C38-type MnAlGe(001), 5.8-Å-thick slab
functional: DFT-PBEsol
electronic density of states near the Fermi level (within about 0.2 eV): 0.443 states/eV per atom
DOS spin polarization near E_F: 25.43 %
maximum spin magnetic moment on a single atom: 2.152 μB